Calculated properties

amorphous InGaZnO4, Ga atom (bonded to 4 O; to 5 O without the defect; 2.30 Å from the defect) at an O vacancy (charge 0; the missing O was bonded to 2 Ga and 1 Zn; nearest metals Ga at 2.3 Å, Zn at 2.7 Å, Ga at 3.1 Å, Ga at 3.2 Å and Zn at 3.5 Å) / HSE06 on r2SCAN geometries (remark: such values missed their lab check; a learned potential made the glass; includes a lasting rearrangement of the glass) / quadrupole coupling C_Q of ⁷¹Ga: 54.6 MHz